We ran r²SCAN on monoclinic Ta4Nb2N3 in Cm and found that its density of states within about 0.4 eV of the Fermi level is 0.359 states/eV per atom.

We ran revTPSS on Bi_Te (site 4 of 4) in monoclinic SnGe4STe4 in Cm (site fraction 1/12) (remark: doubtful: it includes the strain energy of another functional's geometry) and found that its substitution energy is 0.98 eV.

When a two-dimensional structure of monoclinic Sn2GeSSe5 in Cm (N = 2 layers) is calculated with DFT-LDA (remark: doubtful), the electron affinity is 5.83 eV.

We ran GGA-PBE on cubic cadmium selenide in F-43m and found that its shear modulus (Hill average) is 14.00 GPa, its Young's modulus (Hill average) is 38.05 GPa, its elastic constant C11 is 55.44 GPa, its elastic constant C12 is 39.71 GPa, its elastic constant C44 is 20.59 GPa and its Poisson's ratio (Hill average) is 0.359. Experimentally, CdSe (F-43m) has a Young's modulus of 53 GPa (film, on GaSb (211)B substrate, nanoindentation). Experimentally, CdSe (P63mc) has a shear modulus of 15.3 GPa and a Poisson's ratio of 0.37.